With DFT (LDA), we obtain for orthorhombic AgAlCdHgS4 [Ama2, no. 40] (remark: doubtful: it includes the strain energy of another functional's geometry) a formation energy of -0.62 eV atom⁻¹.
Calculations on monoclinic Cd2S3Se3Zn4 [Pm, no. 6] with r2SCAN+D3(BJ) yield a calculated maximum gap around the Fermi energy of 1.668 eV and a calculated occupied-unoccupied gap of 1.668 eV.
With DFT-PBEsol, we obtain for neutral Va_{Ni} (next to 4 Fe, 4 Ni and 4 Pt) in tetragonal Fe2Ni3Pt3 [I4122, no. 98] (32-atom supercell, referenced to the pure elements) a formation energy of 1.67 eV.
Calculations on the (100) surface of Pd7CuAs2 [I4/mmm] (5.9 Å film) with DFT-HSE06 yield an E_vac − EF of 4.71 eV.
With DFT-HSE06, we obtain for monoclinic Al5As2P2Sb [Cm, no. 8] a calculated bandgap energy of 1.47 eV.
With DFT-PBEsol, we obtain for Hf substituting for Ta in Ta2Nb4Si5 [C2/c] (1 in 8) a substitution energy of -0.02 eV.
Calculations on a (11-20) film of RbPdF6 (about 8 Å thick (on the ordered crystal's own axes), with Cl for the outermost F) with DFT-r2SCAN yield an E_vac − EF of 7.33 eV.
Calculations on the (1 0 0) surface plane of monoclinic Co3Fe2Ni2 [C2/m, no. 12] (7.7-Å-thick slab) with TM (remark: doubtful: it includes the strain energy of another functional's geometry) yield a surface formation energy of 3.11 J m-2.
Calculations on cubic InSSc3 [Pm-3m, no. 221] with DFT-PBEsol yield a density of states N(E) averaged over approximately EF ± 0.4 eV of 0.600 states/eV per atom.
Calculations on the (1 0 0) surface plane of tetragonal Pd2Y3 [P4/mbm, no. 127] (7.7-Å-thick slab) with DFT-HSE06 yield a calculated bandgap energy of 0.00 eV.
With DFT-HSE06, we obtain for triclinic B15GeMg4 [P1, no. 1] (far configuration) a calculated occupied-unoccupied gap of 0.000 eV.
With r2SCAN+rVV10, we obtain for the (10-10) surface of La3CrAl3Ge2 [P-62m] (6.2 Å film) a density of states N(E) averaged over approximately EF ± 0.2 eV of 0.436 states/eV per atom, a spin polarisation of the electronic states near the Fermi level of -14.73 % and a maximum spin magnetic moment on a single atom of 3.756 μB.
With DFT-HSE06, we obtain for neutral Zr_{Ge} in monoclinic GeP2Zr4 [P21/m, no. 11] (28-atom simulation cell) a density of states N(E) averaged over approximately EF ± 0.4 eV of 0.432 states/eV per atom.
With DFT-r2SCAN, we obtain for Sc3Pt2Al [Immm] a density of states N(E) averaged over approximately EF ± 0.4 eV of 0.578 states/eV per atom.
Calculations on the (010) surface of Na2HOBr [P21/m] (7.4 Å film) with r2SCAN+D4 yield a surface formation energy of 0.39 J m-2.
With HISS, we obtain for the (10-10) surface plane of hexagonal As2Cr3Fe3Ge [P-62m, no. 189] (20.4-Å-thick slab) (remark: doubtful: it includes the strain energy of another functional's geometry) a surface formation energy of -0.20 J m-2.
With r2SCAN+rVV10, we obtain for a neutral Sb vacancy (8-fold site) in La3ZrSb5 [P63/mcm] (36-atom cell, from the pure elements) a formation energy of 1.63 eV.
With BEEF-vdW, we obtain for neutral Va_{Ni} (4-fold site) in tetragonal As4Ca2Ni3Pd [P-4m2, no. 115] (30-atom simulation cell) a density of states N(E) averaged over approximately EF ± 0.4 eV of 0.519 states/eV per atom.
With DFT-PBEsol, we obtain for the (0 1 0) surface plane of monoclinic nickel tungsten oxide (NiWO4) [P21/c, no. 14] (9.3-Å-thick slab) a net magnetic moment μ of 0.33 Bohr magnetons per atom.
With PET-OMAD-S (machine-learned potential), we obtain for 2H-barium nickel trioxide a bulk modulus of 90 GPa.
Calculations on the (1 0 0) surface plane of tetragonal NiSe4Y5 [I4/m, no. 87] (8.9-Å-thick slab) with DFT-PBEsol yield an E_vac − EF of 2.84 eV.
Calculations on neutral O_{i} in orthorhombic Co3IrSi2 [Pmc21, no. 26] (24-atom supercell, referenced to the pure elements) with DFT-PBEsol yield a formation energy of 2.06 eV.
Calculations on FrLiHgS2 [I-4m2] with DFT-HSE06 (remark: doubtful: it includes the strain energy of another functional's geometry) yield a formation energy of -0.94 eV atom⁻¹.
Calculations on a neutral Sr vacancy (site 2 of 2) in Sr4TiCoO8 [Cmmm] (28-atom cell) with DFT-HSE06 (remark: doubtful) yield a calculated maximum gap around the Fermi energy of 1.614 eV.